Computed values

Crystal	Space group	Functional	Result
Cu3Au4Al	I4/mmm	r2SCAN	shortest Au–Al bond length 2.68 Å; shortest Cu–Au bond length 2.68 Å
Ta2O3(TeO3)2	P2_1/c	r2SCAN	shortest Te–O bond length 1.86 Å; shortest Ta–O bond length 1.90 Å
A15 V3Ir	-	r2SCAN	closest V–V contact distance 2.38 Å; shortest V–Ir bond length 2.66 Å
TiSnSe2	R-3m	r2SCAN	shortest Ti–Se bond length 2.55 Å; shortest Sn–Se bond length 2.95 Å